First-principles data

lead sulphide, film, in (001) orientation,, thickness of about 15 Å, with substitution of the outermost Pb by Sn
functional: PBEsol+U
VBM depth below vacuum: 4.49 eV

ordered Hg0.6Zn0.4Se0.2Te0.8(11-20) surface (R3m), 4.4 Å thick
functional: DFT (PBEsol)
VBM depth below vacuum: 5.24 eV

CdHgTe2 (Pmc21), (110) surface, 8.0 Å film
functional: DFT (PBEsol)
VBM depth below vacuum: 5.10 eV

wurtzite aluminium phosphide(10-10) surface, 16.6 Å thick
functional: HSE06@PBE
VBM depth below vacuum: 6.13 eV

cubic strontium difluoride(110) surface, 10.2 Å thick
functional: HSE06@PBE
VBM depth below vacuum: 8.25 eV
measured: SrF2 (Fm-3m): ionisation energy = 10.96 eV (printed as work function, counted from valence band top)

sodium yttrium chloride(11-20) surface (R-3), 3.5 Å thick
functional: DFT (PBEsol)
VBM depth below vacuum: 6.70 eV

ordered LiGa0.5Al0.5O2(010) surface (C2/m), 5.7 Å thick
functional: r²SCAN+rVV10
VBM depth below vacuum: 6.46 eV

Ga3AlIn2N6(10-10) surface (P31m), 9.9 Å thick
functional: r2SCAN meta-GGA
VBM depth below vacuum: 5.57 eV

3R-silver indium oxide(11-20) surface, 6.6 Å thick
functional: optB88-vdW
VBM depth below vacuum: 5.40 eV

BiSbSTe2 (R3m), two-dimensional crystal, 3-layer stack
functional: HSE06@PBE
remark: doubtful
VBM depth below vacuum: 4.81 eV

Ge5SiAsP5 (Cm), two-dimensional crystal, 3-layer stack
functional: DFT-LDA
remark: doubtful
VBM depth below vacuum: 4.97 eV

Sb2SeTe2 (R-3m), two-dimensional crystal, 3-layer stack
functional: PBE+D2
remark: doubtful
VBM depth below vacuum: 4.54 eV

Ga2AlNP2(100) surface (Imm2), 5.5 Å thick
functional: revPBE
VBM depth below vacuum: 4.94 eV

ordered KCd0.5Zn0.5Bi(11-20) surface (P-6m2), 7.2 Å thick
functional: r2SCAN meta-GGA
VBM depth below vacuum: 3.88 eV

t-hafnium dioxide(100) surface, 9.0 Å thick
functional: revTPSS
VBM depth below vacuum: 5.00 eV

GaAlN2 (P3m1), (11-20) surface, 7.9 Å film
functional: HSE06@PBE
VBM depth below vacuum: 6.58 eV

ordered Ga0.4Al0.6P(010) surface (Cm), 5.8 Å thick
functional: DFT (PBEsol)
VBM depth below vacuum: 5.59 eV

monoclinic zirconium oxide(010) surface, 10.5 Å thick
functional: DFT-LDA
VBM depth below vacuum: 4.00 eV

rutile stannic oxide(100) surface (P42/mnm), 9.6 Å thick
functional: DFT (PBE)
VBM depth below vacuum: 8.02 eV
measured: SnO2 (P42/mnm): ionisation energy = 8.6 eV

ordered GaAs0.4Sb0.6, film, in (100) orientation,, ~8 Å thick ({110} of the parent cubic lattice), outermost As replaced by N
functional: r²SCAN+rVV10
VBM depth below vacuum: 4.93 eV

ordered Mg0.5Zn0.5S0.5Se0.5(11-20) surface (P3m1), 6.0 Å thick
functional: DFT (PBEsol)
VBM depth below vacuum: 6.09 eV

GaAlNP (P3m1), (11-20) surface, 8.7 Å film
functional: DFT-LDA
VBM depth below vacuum: 5.09 eV

boron monophosphide, film, in (110) orientation,, approximately 10 Å thick
functional: DFT (PBE)
VBM depth below vacuum: 5.58 eV

SnSSe (P3m1), two-dimensional crystal, 1 layer thick
functional: r2SCAN meta-GGA
remark: doubtful
VBM depth below vacuum: 6.61 eV